[r2SCAN] Ca₂PdAu, (110) film, about 10 Å thick, with Mg for the outermost Ca: work function Φ = 3.69 eV